First-principles data

compound & symmetry & method & result \\
\hline
Ba$_3$NF$_3$ & P2$_1$/m & the study of doping limits (r²SCAN, against HSE06's band edges) & p-type doping limit above the valence-band top 1.09 eV \\
In5Ga2AlAs8 & P-4 & the study of doping limits (r²SCAN, against HSE06's band edges) & p-type doping limit above the valence-band top -0.44 eV; n-type doping limit below the conduction-band bottom -0.90 eV \\
Pb$_3$MgSe$_4$ (lead magnesium selenide) & R$\bar{3}$m & the study of doping limits (r²SCAN+rVV10, against HSE06's band edges) & p-type doping limit above the valence-band top -0.89 eV; n-type doping limit below the conduction-band bottom 0.11 eV \\
yttrium disulfide (YS$_2$) & P2$_1$/c & the study of doping limits (r²SCAN, against HSE06's band edges) & p-type doping limit above the valence-band top -0.17 eV; n-type doping limit below the conduction-band bottom 0.12 eV \\
Sc$_6$MoO$_{12}$ (scandium molybdenum oxide) & R$\bar{3}$ & the study of doping limits (r²SCAN, against HSE06's band edges) & p-type doping limit above the valence-band top 2.08 eV \\
BaMgPF & P4/nmm & the study of doping limits (r²SCAN, against HSE06's band edges) & p-type doping limit above the valence-band top 0.47 eV; n-type doping limit below the conduction-band bottom -0.30 eV; higher doping limit 0.47 eV \\
Hg$_4$SnSe$_6$ (mercury tin selenide) & C222 & the study of doping limits (r²SCAN+rVV10, against HSE06's band edges) & p-type doping limit above the valence-band top 0.45 eV; n-type doping limit below the conduction-band bottom -0.52 eV \\
Cs$_{13}$NaMgGe$_{16}$ (cesium sodium magnesium germanide) & P2$_1$/c & the study of doping limits (r²SCAN, against HSE06's band edges) & p-type doping limit above the valence-band top 0.95 eV; n-type doping limit below the conduction-band bottom 0.65 eV; lower doping limit 0.65 eV \\
Ga$_3$Te$_2$S & Cmcm & the study of doping limits (r²SCAN+rVV10, against HSE06's band edges) & p-type doping limit above the valence-band top -0.67 eV; n-type doping limit below the conduction-band bottom -0.21 eV \\
FrDySe$_2$ (francium dysprosium selenide) & R$\bar{3}$m & the study of doping limits (r²SCAN+rVV10, against HSE06's band edges) & p-type doping limit above the valence-band top -0.48 eV; n-type doping limit below the conduction-band bottom -0.91 eV; higher doping limit -0.48 eV \\
K$_{29}$Li$_3$Si$_{32}$ (potassium lithium silicide) & R$\bar{3}$ & the study of doping limits (r²SCAN+rVV10, against HSE06's band edges) & p-type doping limit above the valence-band top 1.49 eV; n-type doping limit below the conduction-band bottom 1.04 eV; lower doping limit 1.04 eV \\
Na$_2$YIO$_6$ & P2$_1$/c & the study of doping limits (r²SCAN, against HSE06's band edges) & p-type doping limit above the valence-band top 1.99 eV \\
Si$_5$O$_4$Se$_6$ & I$\bar{4}$ & the study of doping limits (r²SCAN, against HSE06's band edges) & p-type doping limit above the valence-band top -1.15 eV \\
yttrium oxytelluride (Y$_2$O$_2$Te) & I4/mmm & the study of doping limits (r²SCAN+rVV10, against HSE06's band edges) & p-type doping limit above the valence-band top -0.24 eV; n-type doping limit below the conduction-band bottom -1.71 eV \\
Mg$_3$Ta$_4$O$_{12}$F$_2$ & C2/c & the study of doping limits (r²SCAN, against HSE06's band edges) & p-type doping limit above the valence-band top 2.07 eV; n-type doping limit below the conduction-band bottom 0.32 eV \\
In$_4$SbAs$_2$P & P$\bar{4}$2m & the study of doping limits (r²SCAN, against HSE06's band edges) & p-type doping limit above the valence-band top -0.50 eV; n-type doping limit below the conduction-band bottom -1.24 eV \\
K$_2$HgO$_2$ (potassium mercury oxide) & I4/mmm & the study of doping limits (r²SCAN, against HSE06's band edges) & p-type doping limit above the valence-band top -0.18 eV; n-type doping limit below the conduction-band bottom -0.57 eV \\
GeSi$_5$ & Cmc2$_1$ & the study of doping limits (r²SCAN, against HSE06's band edges) & p-type doping limit above the valence-band top -1.52 eV \\
LuIn$_3$O$_6$ (lutetium indium oxide) & Ia$\bar{3}$ & the study of doping limits (r²SCAN, against HSE06's band edges) & p-type doping limit above the valence-band top 0.93 eV; n-type doping limit below the conduction-band bottom -1.31 eV \\
HgO & P3121 & the study of doping limits (r²SCAN+rVV10, against HSE06's band edges) & p-type doping limit above the valence-band top 0.40 eV; n-type doping limit below the conduction-band bottom -0.47 eV; lower doping limit -0.47 eV \\
wurtzite-derived zinc titanium nitride & - & the study of doping limits (r²SCAN+rVV10, against HSE06's band edges) & p-type doping limit above the valence-band top 1.46 eV; n-type doping limit below the conduction-band bottom 0.99 eV; lower doping limit 0.99 eV \\
NaNbO$_2$ (sodium niobium oxide) & P6$_3$/mmc & the study of doping limits (r²SCAN, against HSE06's band edges) & p-type doping limit above the valence-band top -1.51 eV; n-type doping limit below the conduction-band bottom 0.80 eV \\
Sr$_2$SnGeTe$_4$ & R$\bar{3}$m & the study of doping limits (r²SCAN, against HSE06's band edges) & p-type doping limit above the valence-band top 0.36 eV; n-type doping limit below the conduction-band bottom 1.13 eV \\
ThHf$_2$O$_6$ (thorium hafnium oxide) & P$\bar{3}$1m & the study of doping limits (r²SCAN, against HSE06's band edges) & p-type doping limit above the valence-band top 1.59 eV; n-type doping limit below the conduction-band bottom 0.41 eV \\
Al$_3$SbTe$_3$ & Pc & the study of doping limits (r²SCAN+rVV10, against HSE06's band edges) & p-type doping limit above the valence-band top 0.22 eV; n-type doping limit below the conduction-band bottom 0.23 eV; lower doping limit 0.22 eV \\
GaAlN2 & P-4m2 & the study of doping limits (r²SCAN, against HSE06's band edges) & p-type doping limit above the valence-band top 0.08 eV; n-type doping limit below the conduction-band bottom -0.98 eV \\
Li6Mg6In6Te17Se & P1 & the study of doping limits (r²SCAN, against HSE06's band edges) & p-type doping limit above the valence-band top 0.96 eV; n-type doping limit below the conduction-band bottom 0.94 eV; lower doping limit 0.94 eV \\
Li$_2$ZnSiTe$_2$Se$_2$ & Pc & the study of doping limits (r²SCAN+rVV10, against HSE06's band edges) & p-type doping limit above the valence-band top 0.62 eV; n-type doping limit below the conduction-band bottom 1.20 eV; lower doping limit 0.62 eV \\
Cd$_3$WN$_4$ (cadmium tungsten nitride) & I$\bar{4}$2m & the study of doping limits (r²SCAN, against HSE06's band edges) & p-type doping limit above the valence-band top 1.00 eV; n-type doping limit below the conduction-band bottom -0.61 eV; higher doping limit 1.00 eV \\
SrBiSbO6 & P312 & the study of doping limits (r²SCAN, against HSE06's band edges) & p-type doping limit above the valence-band top 1.68 eV; n-type doping limit below the conduction-band bottom -0.83 eV \\
Sr3Cu2Al2O5Se2 & I4/mmm & the study of doping limits (r²SCAN, against HSE06's band edges) & p-type doping limit above the valence-band top -0.81 eV; n-type doping limit below the conduction-band bottom 1.93 eV \\
K2PdTe2 & Immm & the study of doping limits (r²SCAN+rVV10, against HSE06's band edges) & p-type doping limit above the valence-band top -0.87 eV; n-type doping limit below the conduction-band bottom -0.58 eV \\